According to CHGNet 0.3.0 (machine-learned potential), the lead hafnium tin oxide Pb<sub>2</sub>HfSnO<sub>6</sub> in Pmm2, #25 ((001) plane strained biaxially by +3.6%) has a total energy per atom referenced to zero strain of 20.62 meV per atom and a mean biaxial stress (tension positive) of 6.395 GPa.
According to rSCAN, a sheet of C (+0.5% uniaxial strain in its plane, at right angles to a shortest lattice vector) has a min. optical phonon freq. at Γ (imag. as negative) of 897.9 cm-1.
At the PBE+D3(BJ) level, CaZrO<sub>2</sub>I<sub>2</sub> in P4mm, #99 (at 1 gigapascals) shows an electron band mass of 0.77 m_0.
At the PBE level, the Sr-Ga-Al compound SrGa<sub>2</sub>Al<sub>2</sub> in C2/m, #12 shows a formation energy of -0.37 eV per atom.
At the GFN1-xTB (tight binding) level, the niobium tungsten molybdenum sulfide NbWMo<sub>2</sub>S<sub>8</sub> in P-6m2, #187 shows a near-Fermi-level density of states (DOS, window half-width ≈ 0.4 eV) of 0.249 states/eV per atom.
According to PBE, HfTa2C3 in P-3m1 (-1% uniaxial strain along [1-100]) has a near-Fermi-level density of states (DOS, window half-width ≈ 0.2 eV) of 0.270 states/eV per atom, a total energy per atom referenced to zero strain of 1.769 meV per atom and a uniaxial stress (+ tensile, − compressive) of -5.029 GPa.
According to HSE06@PBE, the cesium platinum telluride CsPt<sub>2</sub>Te<sub>3</sub> in R-3m, #166 has a calculated E<sub>g</sub>^dir of 1.097 eV.
At the PET-OMat-S (machine-learned potential) level, beta-FeB in Pnma (+0.8% biaxial strain in the (001) plane) shows a total energy per atom referenced to zero strain of 1.399 meV per atom and a mean biaxial stress (tension positive) of 3.476 GPa.
At the PBE level, Cu<sub>2</sub>Se (copper(I) selenide) in Pn-3m, #224 shows an electron band mass of 0.34 m_0.
According to PBE, the W-Ni compound WNi in P4/mmm, #123 has a min. optical phonon freq. at Γ (imag. as negative) of 165.9 cm-1.
According to SevenNet-l3i5 (machine-learned potential), the titanium tantalum oxide TiTaO<sub>4</sub> in Cmmm, #65 has a total energy with respect to the Cmc21 structure of -122.8 meV per atom.
According to RPBE+D3, a two-dimensional crystal of silver bismuth chloride AgBiCl<sub>4</sub> has a conduction band minimum below the vacuum level of 4.33 eV.